Calculated properties

Within PBEsol, Co substituting for Ni in NiIrGe (space group P4/nmm) (25% Co) is found to have a spin polarisation near the Fermi level of -13.01 %, a net spin moment of the cell of 1.623 μB and a largest spin moment on one atom of 0.983 μB.
Within PBEsol, the (110) surface of Fe3Co2Ni (space group P4/mmm) (6.1 Å film) (remark: doubtful) is found to have a spin polarisation near the Fermi level of -52.44 %.
NiAs-type CrSb (10-10) (10.1 Å slab) was studied in LDA, where its spin polarisation near the Fermi level equals 32.71 % and its largest spin moment on one atom equals 2.648 μB.
The (001) surface of Ni (space group Fm-3m) (21.1 Å film) was studied in LDA, where its spin polarisation near the Fermi level equals -81.86 % and its largest spin moment on one atom equals 0.703 μB.
hexagonal CoFe (11-20) (space group P-6m2) (7.5 Å slab) was studied in PBEsol (remark: not the ground state; doubtful), where its spin polarisation near the Fermi level equals -71.81 %.
Within PBEsol, hexagonal MnNiP (space group P-62m) (remark: doubtful: the average over energy may be far from the value at the Fermi level itself, and can even change the other way) is found to have a spin polarisation near the Fermi level of -47.38 %.
L10 CoNi (110) (5.1 Å slab) was studied in PBEsol (remark: doubtful), where its spin polarisation near the Fermi level equals -77.57 %.
Within PBEsol, Cu3Au-type Ni3Pt is found to have a spin polarisation near the Fermi level of -51.34 %, a shear modulus (Hill average) of 104.0 GPa, a Young's modulus (Hill average) of 272.3 GPa, a largest spin moment on one atom of 0.720 μB and an energy of mixing from Pt and Ni in the Fm-3m structure of -62.26 meV/atom.
Li3GdAg4 (space group Im-3m) was studied in WC, where its spin polarisation near the Fermi level equals -36.16 % and its largest spin moment on one atom equals 6.987 μB.
Within PBEsol, Co_{Al}[0] in cubic Co2FeAl (space group Fm-3m) (32 atoms per supercell) (remark: doubtful: the average over energy may be far from the value at the Fermi level itself, and can even change the other way) is found to have a spin polarisation near the Fermi level of -22.86 %.
Within PBE, tetragonal ScTaFeCo (110) (space group P4mm) (4.3 Å slab) (remark: doubtful) is found to have a spin polarisation near the Fermi level of -42.66 %.
Within PBEsol, CsCl-type FeRh (110) (6.3 Å slab) is found to have a spin polarisation near the Fermi level of -42.02 % and a largest spin moment on one atom of 3.201 μB.
monoclinic MnFe2CoNi2 (001) (space group P2/m) (6.1 Å slab) was studied in PBE (remark: doubtful), where its spin polarisation near the Fermi level equals -28.13 %.
Within PBEsol, L11 NiCu (11-20) (space group R-3m) (4.9 Å slab) (remark: doubtful) is found to have a spin polarisation near the Fermi level of -62.24 % and a largest spin moment on one atom of 0.465 μB.
Within PBE, Fe substituting for Al in Co3RhAl4 (space group Im-3m) (1 in 16) is found to have a spin polarisation near the Fermi level of 10.66 %.
Within LDA, rhombohedral NaFeO2 (11-20) (space group R-3m) (5.7 Å slab) (remark: doubtful) is found to have a spin polarisation near the Fermi level of -20.04 %.
Vac_{Co}[0] (site 4 of 4) in rhombohedral Th2Co17 (space group R-3m) (38 atoms per supercell) was studied in r2SCAN, where its spin polarisation near the Fermi level equals -66.40 % and its largest spin moment on one atom equals 1.916 μB.
Within PBEsol, N_{O} (6-fold site) in tetragonal Sr2HfRuO6 (space group I4/m) (16.7% N doping) is found to have a spin polarisation near the Fermi level of 8.53 %, a net spin moment of the cell of 2.03 μB and a largest spin moment on one atom of 0.801 μB.
orthorhombic CoCuO4 (100) (space group Cmmm) (9.1 Å slab) was studied in PBEsol (remark: doubtful), where its spin polarisation near the Fermi level equals -35.73 %.
cubic CoCuAl (110) (space group F-43m) (9.7 Å slab) was studied in WC (remark: doubtful: the run may have ended in a false, metastable or unconverged electronic or spin state), where its spin polarisation near the Fermi level equals -42.52 %.
A neutral Co interstitial in Co (space group Fm-3m) (27-atom cell) was studied in PBEsol, where its spin polarisation near the Fermi level equals -40.71 % and its largest spin moment on one atom equals 1.643 μB.
Within PBE, the (110) surface of L10 NiFe (space group P4/mmm) (8.7 Å film) (remark: doubtful) is found to have a spin polarisation near the Fermi level of -58.36 %.
trigonal MoVSeTe3 (space group P3m1) was studied in r2SCAN+D3(BJ), where its spin polarisation near the Fermi level equals 29.75 % and its largest spin moment on one atom equals 1.232 μB.
Within PBEsol, Mn_{Fe} (next to 4 Co and 4 Ni) in orthorhombic Fe5Co4Ni (space group Cmmm) (10% Mn doping) is found to have a spin polarisation near the Fermi level of -58.62 %, a net spin moment of the cell of 42.86 μB and a largest spin moment on one atom of 3.100 μB.